With r2SCAN, we obtain for an O atom (bonded to 3 Ga; 3.03 Å from the defect) at an O vacancy with one H 2.2 Å away (charge -1; as H on metal; the missing O was bonded to 3 Ga; the metals nearest to the vacant site are Ga at 1.5 Å, Ga at 1.6 Å, Ga at 2.2 Å, In at 3.2 Å and Ga at 3.4 Å) in a-In-Ga-O (cation ratio In:Ga = 1:5) (remark: such values missed their lab check; a learned potential made the glass; metals trap two of the electrons, and in HSE06 such forms are almost never as stable as charge +1) a nuclear quadrupole coupling constant C_Q of ¹⁷O of 4.82 MHz and an asymmetry parameter of the nuclear quadrupole interaction of 0.30.
With HSE06 on r2SCAN geometries, we obtain for an O atom (bonded to 2 In and 1 Ga at 1.82 to 2.18 Å) in In-Ga-Zn oxide (amorphous, 3:2:1 metal atomic ratio) (no defects, quench #8) (remark: such values missed their lab check; a learned potential made the glass) a nuclear quadrupole coupling constant C_Q of ¹⁷O of 5.45 MHz.
With HSE06 on r2SCAN geometries, we obtain for an O atom (bonded to 1 In and 2 Ga at 1.87 to 2.17 Å) in In-Ga-Zn oxide (amorphous, 2:3:1 metal atomic ratio) (no defects, quench #4) (remark: such values missed their lab check; a learned potential made the glass) a nuclear quadrupole coupling constant C_Q of ¹⁷O of 4.81 MHz.
Calculations on an O atom (bonded to 3 Ga; 3.14 Å from the defect) at interstitial H (charge -1; as H on metal; nearest metals Ga at 1.6 Å, Ga at 3.3 Å, Ga at 3.4 Å, Ga at 3.5 Å and Ga at 3.5 Å) in a-Ga-Zn-O (cation ratio Ga:Zn = 2:1) with HSE06 on r2SCAN geometries (remark: such values missed their lab check; a learned potential made the glass; usually not the lowest form at this charge) yield a nuclear quadrupole coupling constant C_Q of ¹⁷O of 6.19 MHz.
With LAK on r2SCAN geometries, we obtain for an O atom (bonded to 1 In and 2 Ga; 3.50 Å from the defect) at an O vacancy holding one H (charge -1; as H on metal; the missing O was bonded to 2 In and 1 Ga; nearest metals In at 1.6 Å, Ga at 1.8 Å, In at 2.5 Å, Ga at 3.1 Å and Ga at 3.3 Å) in amorphous In-Ga oxide (In:Ga = 1:2) (remark: such values missed their lab check; a learned potential made the glass; metals trap two of the electrons, and in HSE06 such forms are almost never as stable as charge +1) a nuclear quadrupole coupling constant C_Q of ¹⁷O of 4.32 MHz.
Calculations on an O atom (bonded to 4 In; to 3 In without the defect; 3.56 Å from the defect) at interstitial H (charge +1; as a hydroxyl; nearest metals In at 2.6 Å, In at 2.7 Å, In at 2.8 Å, In at 2.9 Å and In at 3.0 Å) in a-In-Zn-O (cation ratio In:Zn = 2:1) with r2SCAN (remark: such values missed their lab check; a learned potential made the glass) yield a nuclear quadrupole coupling constant C_Q of ¹⁷O of 3.37 MHz and an asymmetry parameter of the nuclear quadrupole interaction of 0.49.
With HSE06 on r2SCAN geometries, we obtain for an O atom (bonded to 2 In and 1 Ga at 1.90 to 2.29 Å) in a-In-Ga-O (cation ratio In:Ga = 3:1) (no defects, quench #6) (remark: such values missed their lab check; a learned potential made the glass) a nuclear quadrupole coupling constant C_Q of ¹⁷O of 5.05 MHz.
Calculations on an O atom (bonded to 3 Ga; 2.89 Å from the defect) at an O vacancy holding one H (charge -1; as H on metal; the missing O was bonded to 3 Ga and 1 Zn; nearest metals Ga at 1.6 Å, Ga at 1.7 Å, Ga at 2.3 Å, Zn at 2.6 Å and Ga at 3.4 Å) in amorphous Ga-Zn oxide (Ga:Zn = 5:1) with LAK on r2SCAN geometries (remark: such values missed their lab check; a learned potential made the glass; metals trap two of the electrons) yield a nuclear quadrupole coupling constant C_Q of ¹⁷O of 3.79 MHz.
With LAK on r2SCAN geometries, we obtain for an O atom (bonded to 4 In; 3.54 Å from the defect) at interstitial H (charge +1; as a hydroxyl; nearest metals In at 2.4 Å, In at 2.4 Å, In at 2.7 Å, Ga at 2.7 Å and Ga at 2.9 Å) in a-In-Ga-O (cation ratio In:Ga = 2:1) (remark: such values missed their lab check; a learned potential made the glass) a nuclear quadrupole coupling constant C_Q of ¹⁷O of 2.16 MHz.
With LAK on r2SCAN geometries, we obtain for an O atom (bonded to 1 In, 2 Ga and 1 Zn; to 3 In and 1 Ga without the defect; 1.86 Å from the defect) at an O vacancy with one H 3.4 Å away (charge -1; as H on metal; the missing O was bonded to 3 In and 1 Ga; the metals nearest to the vacant site are Ga at 1.5 Å, Zn at 1.9 Å, Ga at 2.2 Å, Zn at 3.2 Å and Ga at 3.3 Å) in am-InGaZnO4 (remark: such values missed their lab check; a learned potential made the glass; metals trap two of the electrons, and in HSE06 such forms are almost never as stable as charge +1) a nuclear quadrupole coupling constant C_Q of ¹⁷O of 4.02 MHz.